crystal; space group; functional; mean atoms-in-molecules (AIM) charge on La [e]; mean atoms-in-molecules (AIM) charge on Ni [e]; mean atoms-in-molecules (AIM) charge on Ru [e]
La3Ni2Ru; P4/mmm; r2SCAN; 1.19; -1.09; -1.37